Calculated properties

DFT-HSE06 gives vanadium on Mo's site beside O on Te's site in free-standing monolayer 2H-MoTe2 (remark: such sites, shapes and spins missed their lab check) a Bader net charge on oxygen in charge state -1 of -1.17 e, a d_min(V–O) in charge state -2 of 1.96 Å, a Bader net charge on vanadium in charge state -2 of 1.27 e, a d_min(O–V) in charge state -2 of 1.96 Å and a Bader net charge on oxygen in charge state -2 of -1.17 e.